{"formula": "α-gallium nitride", "case": "Mg–Mg defect pair (Mg_Ga–Mg_Ga), charge -1, spin 1/2, about Cs symmetry, nucleus: Ga with 4 N at 1.93 to 1.96 Å, 4.96 Å from the atom with the most spin, mean of 2 alike", "xc": "PBEsol on HSE06 geometries", "remark": "the isotropic part lacks core polarization", "isotropic ⁶⁹Ga hyperfine coupling a [MHz]": -10.4, "axial ⁶⁹Ga hyperfine coupling b (A∥ = a + 2b) [MHz]": 1.80}